DFT results

Cl–Si bond cleavage in adsorbed SiCl on Rh(100), leaving Cl* and Si*; RPBE//rev-vdW-DF2; forward activation barrier from the adsorbed reactant 0.99 eV
bond-breaking step CH₃CH(CH₃)OH* → CH₃CH(CH₃)O* + hydrogen adatom on molybdenum (110) with a preadsorbed CH₂CHCHCH₂ density of 1.8 nm⁻², slab area 1.12 × 10⁻¹⁴ cm² per cell; rev-vdW-DF2 (remark: this method missed its lab check on clean surfaces' barriers; the layer has a lower arrangement that the search missed); forward activation barrier from the adsorbed reactant 0.29 eV; difference in gas-referenced transition-state energy between the covered and clean surfaces (covered − clean) 0.23 eV
reaction Ru(Me-amd)2(CO)2* → Ru(Me-amd)2(CO)* + CO* on Ru(0001) precovered with 5.0 O per nm², 1.59 nm² cell, Me-amd: N,N'-dimethylacetamidinate; r2SCAN+rVV10//rev-vdW-DF2 (remark: the same calculation in rev-vdW-DF2 missed its lab check on clean surfaces' barriers); forward activation barrier from the adsorbed reactant 0.51 eV; apparent activation energy relative to the gas-phase reactant -4.04 eV
CCHCCH(O)CH₂CH₂CC(a) → CCCH₂CH₂CH(C)O(a) + CHC(a) on the iridium (100) surface; optB88-vdW//rev-vdW-DF2 (remark: the same calculation in rev-vdW-DF2 missed its lab check); forward activation barrier from the adsorbed reactant 1.45 eV
reaction C2H4* → 2 CH2* on Al/Cu-terminated θ-CuAl2(101); RPBE//rev-vdW-DF2 (remark: the saddle has no imaginary mode on a rigid slab); forward activation barrier from the adsorbed reactant 0.87 eV; apparent activation energy relative to the gas-phase reactant 0.97 eV
the reaction Co(iPr-dad)2* → Co(iPr-dad)* + iPr-dad* on Co/Si-terminated CoSi2(110), iPr-dad: 1,4-diisopropyl-1,4-diazabutadiene; RPBE//rev-vdW-DF2 (remark: the reactant is unbound in this method, so this means little); forward activation barrier from the adsorbed reactant 1.53 eV